First-principles data

We ran HSE06 hybrid DFT on the (001) surface of FeZn2 (space group Cmcm) (4.2 Å film) (remark: doubtful) and found that its near-Fermi-level density of states (DOS, window half-width ≈ 0.2 eV) is 0.315 states/eV per atom.